First-principles data

Task: estimate the r2SCAN result for a neutral Ge antisite on the C site (GeC) (site 3 of 4) in monoclinic Sn<sub>2</sub>Si<sub>3</sub>C<sub>4</sub>Ge [Cm, monoclinic] (30 atoms per supercell, pure elements as reference).
Answer: defect formation energy 0.1 eV

Q: What does PBEsol give for the neutral O interstitial (O<sub>i</sub>) in trigonal Ge<sub>6</sub>S<sub>3</sub>Se<sub>2</sub>Te [P3m1, trigonal] (36 atoms per supercell, pure elements as reference)?
A: The defect formation energy is -0.6 eV.

Q: What does PBE+D3(BJ) give for a neutral Se vacancy (VSe) in hexagonal In<sub>2</sub>SeS [P-6m2, hexagonal] (32 atoms per supercell, pure elements as reference)?
A: The defect formation energy is 2.1 eV.

Q: What does MACE-MPA-0 (machine-learned potential) give for a neutral Hg-on-Se antisite in Cd2HgSeTe2 [P3m1] (24-atom cell, from the pure elements)?
A: The defect formation energy is 2.2 eV.

Q: What does PET-OMat-S (machine-learned potential) give for a neutral native N interstitial (N<sub>i</sub>) in tetragonal LiSrN [P4<sub>2</sub>/mmc, tetragonal] (24 atoms per supercell, pure elements as reference)?
A: The defect formation energy is 0.5 eV.

Q: What does LAK give for a neutral Ga interstitial in InGaPAs [P1] (24-atom cell, from the pure elements) (remark: doubtful: it includes the strain energy of another functional's geometry)?
A: The defect formation energy is 3.7 eV.

Task: estimate the r2SCAN result for a neutral N vacancy (VN) (site 3 of 5) in trigonal Ga<sub>4</sub>Al<sub>2</sub>N<sub>5</sub>P [P3m1, trigonal] (36 atoms per supercell, pure elements as reference).
Answer: defect formation energy 3.5 eV

Task: estimate the PBE+D3 result for a neutral Si vacancy (VSi) (next to 4 Si) in tetragonal CSi<sub>3</sub> [P-4m2, tetragonal] (Si-rich environment, 32 atoms per supercell) (remark: doubtful: it includes the strain energy of another functional's geometry).
Answer: defect formation energy -0.9 eV

Q: What does PBEsol give for a neutral In-on-Ag antisite (next to 12 Ag) in Ag3In [P-3m1] (36-atom cell, Ag-rich)?
A: The defect formation energy is -0.4 eV.

Task: estimate the PBEsol result for a neutral N vacancy (VN) (site 1 of 2) in trigonal Ba<sub>3</sub>Si<sub>6</sub>N<sub>4</sub>O<sub>9</sub> [P3, trigonal] (44 atoms per supercell, pure elements as reference).
Answer: defect formation energy 6.2 eV

Q: What does rev-vdW-DF2 give for a neutral O vacancy (4-fold site) in MgPb3O4 [P4mm] (32-atom cell, from the pure elements)?
A: The defect formation energy is 3.6 eV.

Task: estimate the PBE result for a neutral Nb vacancy in Zr3NbC4 [R-3m] (32-atom cell, from the pure elements).
Answer: defect formation energy 7.3 eV

Task: estimate the rSCAN result for a neutral native Cd interstitial (Cd<sub>i</sub>) in cubic perovskite RbCdF<sub>3</sub> (40 atoms per supercell, pure elements as reference) (remark: doubtful: it includes the strain energy of another functional's geometry).
Answer: defect formation energy 3.2 eV

Q: What does PET-OMat-S (machine-learned potential) give for a neutral B vacancy (VB) (site 2 of 3) in hexagonal MoB<sub>2</sub> [P6<sub>3</sub>/mmc, hexagonal] (B-rich environment, 48 atoms per supercell)?
A: The defect formation energy is 0.4 eV.

Task: estimate the SevenNet-l3i5 (machine-learned potential) result for the neutral Cu interstitial (Cu<sub>i</sub>) in rhombohedral SnSi<sub>4</sub>C<sub>5</sub> [R3m, rhombohedral] (40 atoms per supercell, pure elements as reference).
Answer: defect formation energy 3.1 eV

Q: What does revPBE+D3(BJ) give for a neutral Te vacancy (VTe) in trigonal In<sub>4</sub>TeSe<sub>2</sub>S [P3m1, trigonal] (32 atoms per supercell, pure elements as reference) (remark: doubtful: it includes the strain energy of another functional's geometry)?
A: The defect formation energy is 1.6 eV.

Task: estimate the r²SCAN+D3(BJ) result for a neutral Ga vacancy (next to 4 P) in Ga4P3As [Amm2] (32-atom cell, from the pure elements) (remark: doubtful: it includes the strain energy of another functional's geometry).
Answer: defect formation energy 4.8 eV

Q: What does MACE-MPA-0+D3(BJ) (machine-learned potential) give for a neutral Se antisite on the W site (SeW) in hexagonal WSe<sub>2</sub> [P6<sub>3</sub>/mmc, hexagonal] (-1.2% biaxial (0001) strain, 24-atom supercell, W-rich conditions)?
A: The defect formation energy is 4.7 eV.

Task: estimate the r2SCAN result for a neutral Sn vacancy (VSn) in rhombohedral SnSi<sub>3</sub> [R3m, rhombohedral] (Si-rich environment, 28 atoms per supercell).
Answer: defect formation energy 3.5 eV

Task: estimate the PBEsol result for a neutral Ti vacancy in Ni2TiAl [Fm-3m] (32-atom cell, from the pure elements).
Answer: defect formation energy 2.9 eV

Q: What does PBE+D3(BJ) give for a neutral native In interstitial (In<sub>i</sub>) in monoclinic In<sub>5</sub>P<sub>4</sub>Sb [Cm, monoclinic] (30 atoms per supercell, pure elements as reference) (remark: doubtful: it includes the strain energy of another functional's geometry)?
A: The defect formation energy is 2.1 eV.

Task: estimate the rev-vdW-DF2 result for a neutral Sn antisite on the Bi site (SnBi) in rhombohedral SnBiSbTe<sub>4</sub> [R3m, rhombohedral] (28 atoms per supercell, pure elements as reference).
Answer: defect formation energy 0.0 eV

Task: estimate the PET-OMat-S+D3(BJ) (machine-learned potential) result for a neutral Sn vacancy (VSn) (site 1 of 2) in orthorhombic HfSn<sub>3</sub>O<sub>8</sub> [C222, orthorhombic] (36 atoms per supercell, pure elements as reference).
Answer: defect formation energy 12.2 eV

Q: What does PBE+D4 give for a neutral Ga antisite on the Te site (GaTe) (site 1 of 3) in trigonal Ga<sub>4</sub>Te<sub>3</sub>Se [P3m1, trigonal] (in-plane strain: +2.25% biaxial, plane: (0001), cell size: 32 atoms, μ<sub>i</sub> = μ<sub>i</sub>(pure element)) (remark: doubtful: it includes the strain energy of another functional's geometry)?
A: The defect formation energy is 2.0 eV.

Q: What does PBE give for a neutral Al vacancy (VAl) in beta-CoAl (Al-rich environment, 32 atoms per supercell) (remark: doubtful: it includes the strain energy of another functional's geometry)?
A: The defect formation energy is 2.9 eV.

Q: What does r2SCAN give for a neutral N vacancy (VN) in tetragonal InAlN<sub>2</sub> [I-42d, tetragonal] (32 atoms per supercell, pure elements as reference)?
A: The defect formation energy is 3.6 eV.

Q: What does r²SCAN+D3(BJ) give for a neutral Te vacancy (VTe) in rhombohedral In<sub>2</sub>TeSe [R3m, rhombohedral] (28 atoms per supercell, pure elements as reference)?
A: The defect formation energy is 1.8 eV.

Q: What does MS2 give for a neutral Hg vacancy (VHg) in rhombohedral HgZnSSe [R3m, rhombohedral] (28 atoms per supercell, pure elements as reference) (remark: doubtful: it includes the strain energy of another functional's geometry)?
A: The defect formation energy is 1.2 eV.

Task: estimate the PET-MAD-S 1.6 (machine-learned potential) result for a neutral Pt-on-Se antisite in a sheet of PtSe2 (36-atom cell, Se-rich).
Answer: defect formation energy 3.8 eV

Q: What does PBE+D3(BJ) give for the neutral O interstitial (O<sub>i</sub>) in hexagonal TiMoS<sub>2</sub>Se<sub>2</sub> [P-6m2, hexagonal] (24 atoms per supercell, pure elements as reference)?
A: The defect formation energy is -1.7 eV.

Task: estimate the MACE-MPA-0 (machine-learned potential) result for the neutral N interstitial (N<sub>i</sub>) in rhombohedral ZrTaC<sub>2</sub> [R-3m, rhombohedral] (28 atoms per supercell, pure elements as reference).
Answer: defect formation energy 2.6 eV

Task: estimate the PET-MAD-S 1.6 (machine-learned potential) result for a neutral Ge vacancy (VGe) (site 4 of 6) in trigonal Ge<sub>2</sub>SeTe [P3m1, trigonal] (36 atoms per supercell, pure elements as reference).
Answer: defect formation energy -0.3 eV